Calculations on the (100) surface of Nb3B4 [Immm] (4.7 Å film) with r2SCAN meta-GGA yield a DOS within ~0.2 eV of EF of 0.416 states/eV per atom.
Calculations on Ba4YO5 [I4] with r2SCAN meta-GGA yield a volume per atom of 19.6 Å3/atom.
Calculations on Mg2CuInS4 [I-42m] with PET-OMat-S (machine-learned potential) yield a heat of formation of -0.95 eV per atom.
Calculations on Co substituting for Se in beta-InSe [P63/mmc] (25% Co) with rev-vdW-DF2 (remark: doubtful) yield a total magnetization of the cell of 0.178 Bohr magnetons and a largest local magnetic moment (spin contribution) of 0.209 Bohr magnetons.
Calculations on LuOH [R-3m] with HSE06 hybrid DFT yield a volume per atom of 11.8 Å3/atom.
Calculations on a (110)-oriented BaCaZnAs2 surface [Cmc2_1] (8.4 Å thick film) with HSE06 hybrid DFT (remark: doubtful: it includes the strain energy of another functional's geometry) yield a surface energy γ of 0.84 J/m^2.
With DFT (PBEsol), we obtain for an Al atom occupying a Pb lattice site (site 2 of 2) in Pb2TiSnO6 [R3] (substituted fraction x = 1/8) (remark: doubtful: it relaxed to a cell whose proportions differ from the given one's by over 8%) a ΔE_sub of -2.03 eV.
With vdW-DF-C09, we obtain for the (11-20) face of potassium hexafluoroosmate(V) (KOsF6) [R-3] (11.3 Å thick film) a surface energy γ of 0.25 J/m^2.